DFT results

- Co4NiCu in P3m1, (11-20) surface, 7.4 Å film: vdW-DF N(E) within ~0.2 eV of E$_F$ 1.104 states/eV per atom, spin polarization ratio near the Fermi energy -75.43 %, largest on-site spin moment 1.897 μB
- tetragonal Ti$_3$Ru$_2$Cu in P4/mmm: vdW-DF3-opt2 N(E) within ~0.2 eV of E$_F$ 0.721 states/eV per atom
- monoclinic Ta$_4$Mo$_3$(100) surface in C2/m, 15.2 Å film: r2SCAN+rVV10 N(E) within ~0.2 eV of E$_F$ 0.734 states/eV per atom
- tetragonal LuAu$_4$ in I4/m: DFT-LDA N(E) within ~0.2 eV of E$_F$ 0.272 states/eV per atom
- tetragonal LaCoGe$_3$(100) surface in I4mm, 6.5 Å film: DFT (PBEsol) N(E) within ~0.2 eV of E$_F$ 0.532 states/eV per atom
- hexagonal Hf$_2$IrAl$_3$(10$\bar{1}$0) surface in P6$_3$/mmc, 4.5 Å film: DFT-LDA N(E) within ~0.2 eV of E$_F$ 1.086 states/eV per atom
- tetragonal Zr$_2$Ti$_2$CrN$_5$(110) surface in I4/mmm, 4.4 Å film: DFT (PBEsol) (remark: doubtful: the cell isn't fully relaxed) N(E) within ~0.2 eV of E$_F$ 0.478 states/eV per atom, spin polarization ratio near the Fermi energy 1.26 %, largest on-site spin moment 1.951 μB
- tetragonal BaRh$_2$B$_2$ in I4/mmm: HSE06 hybrid DFT N(E) within ~0.2 eV of E$_F$ 0.171 states/eV per atom
- tetragonal MnFe$_2$F$_8$(110) surface in I$\bar{4}$2m, 10.0 Å film: BEEF-vdW (remark: not the ground state) N(E) within ~0.2 eV of E$_F$ 0.414 states/eV per atom, spin polarization ratio near the Fermi energy -43.07 %, largest on-site spin moment 4.612 μB
- hexagonal CaCu$_2$Si in P6$_3$/mmc: MGGAC N(E) within ~0.2 eV of E$_F$ 0.320 states/eV per atom
- cubic Y$_2$ZnIn(110) surface in Fm$\bar{3}$m, 7.7 Å film: HSE06 hybrid DFT (remark: doubtful) N(E) within ~0.2 eV of E$_F$ 0.587 states/eV per atom
- trigonal RhNi$_2$Te$_6$ in P$\bar{3}$1m: DFT (PBEsol) N(E) within ~0.2 eV of E$_F$ 0.425 states/eV per atom, Hill-averaged shear modulus G$_H$ 28.81 GPa, modulus of elasticity (Hill average) 75.08 GPa, C$_{11}$ 131.1 GPa, C$_{12}$ 56.44 GPa, C$_{13}$ 39.30 GPa
- tetragonal LaScAl$_2$(110) surface in P4/mmm, 5.0 Å film: r2SCAN meta-GGA N(E) within ~0.2 eV of E$_F$ 0.768 states/eV per atom
- trigonal HfTiNbN$_3$(11$\bar{2}$0) surface in P3m1, 4.6 Å film: r2SCAN meta-GGA N(E) within ~0.2 eV of E$_F$ 0.550 states/eV per atom
- GaAlGe, (110)-oriented film, about 11 Å thick (on the ordered crystal's own axes), with Cd for the outermost Al: r2SCAN meta-GGA N(E) within ~0.2 eV of E$_F$ 0.336 states/eV per atom
- tetragonal Rb$_3$O$_4$F(100) surface in I4/mmm, 6.1 Å film: HSE06 hybrid DFT N(E) within ~0.2 eV of E$_F$ 0.506 states/eV per atom